Calculated properties

| compound | case | theory | remark | result |
|---|---|---|---|---|
| bare Ru(0001) | (cyclopentadienyl)tris(dimethylamido)hafnium adsorbed on a full inhibitor layer of (dimethylamino)trimethylsilane (bound by SiMe3(NMe2) → SiC5H14N* + ½ H2; 1.9 per nm²), 1.57 nm² cell, gas at 10 Pa | transition-state theory on rev-vdW-DF2//r2SCAN+rVV10 | not checked against measurements; with estimated vibrations | log10 of the equilibrium site occupancy (fraction of sites) by the intact molecule at 250 °C, neglecting reactions -15.4 |
| a-InGaZnO4 at a low density of 4.75 g/cm³ | O atom (neighbours Zn at 1.96 Å (which has 4 O), In at 2.11 Å (5 O), In at 2.13 Å (5 O), Zn at 2.32 Å (4 O)), defect-free, quenched sample 3, 1 eV broadening, energy scale calibrated to ZnO's measured peak | r2SCAN with a full core hole | such values missed their lab check; a learned potential made the glass | oxygen K-edge XAS onset (0.25 Mb cross-section threshold) 531.61 eV; O K-edge XAS centroid (528–548 eV) 538.19 eV; X-ray absorption peak energy E_p (O K edge, 1st of 2 peaks) 534.5 eV; O K-edge XAS peak position (peak 2 of 2) 545.2 eV |